Computed values

r2SCAN meta-GGA gives CaSbF5 (Cc) an average Bader volume of Ca of 12.6 Å^3, an average Bader volume of Sb of 18.9 Å^3 and an average Bader volume of F of 16.7 Å^3.
r2SCAN+U+rVV10 predicts that RbCu4Cl7 (Pmn21) has an average Bader volume of Rb of 28.5 Å^3, an average Bader volume of Cu of 13.2 Å^3 and an average Bader volume of Cl of 27.6 Å^3.
r2SCAN meta-GGA gives EuO6SiTe (No. 149) an E_f of -2.27 eV per atom.
r2SCAN+rVV10 gives Tl2HgGeTe4 (I-42m) a VBM-referenced center of mass of the occupied Ge 4s partial DOS of -9.36 eV, a Ge 4p electron count per atom (filled states) of 2.4, a Te 5s electron count per atom (filled states) of 1.8, a VBM-referenced center of mass of the occupied Te 5s partial DOS of -10.93 eV, a Te 5p electron count per atom (filled states) of 4.4 and a VBM-referenced center of mass of the occupied Te 5p partial DOS of -2.31 eV.
r2SCAN meta-GGA gives Na2O3Te (No. 14) a hole effective mass mh* at 4° from [100] of 0.96 m_0, a b-axis hole effective mass of 1.4 m_0 and a valence-band hole effective mass at an angle of 4° to the reciprocal axis c* of 1.5 m_0.
r2SCAN meta-GGA predicts that AgIn2GaSn (P4/nmm) has an unscreened Drude plasma energy of 7.21 eV, a minimum unscreened ħω_p over polarizations of 5.37 eV, a lowest bulk plasmon energy of 11.61 eV, a plasmonic quality factor −ε1/ε2 at 633 nm of 1.9, a solar absorptance αs (opaque) of 14 % and a T_vis of a 10 nm film of 14 %.
r2SCAN+rVV10 predicts that C8H13NO5S (No. 36) has an E_f of -0.40 eV per atom.
r2SCAN meta-GGA gives B4Nb2V (No. 71) an Im ε_inter at ħω = 3 eV of 16 and an Im ε_inter at ħω = 5 eV of 12.
r2SCAN meta-GGA predicts that CaAu4Si (Cmcm) has a spectral width of the indefinite-permittivity range of 0.00 eV and an average interband dielectric loss factor ε″ over the 800–2500 nm band of 51.
HSE06 hybrid DFT gives O24VZr11 (No. 25) a calculated bandgap of 3.09 eV.
r2SCAN meta-GGA gives Co2Ti (No. 194) a site-projected magnetic moment of Ti of -0.78 μB.
r2SCAN+U+rVV10 gives Cs2SnVBr6 (Fm-3m) a size of the spin moment per vanadium atom with spin-orbit interaction included of 2.59 μB.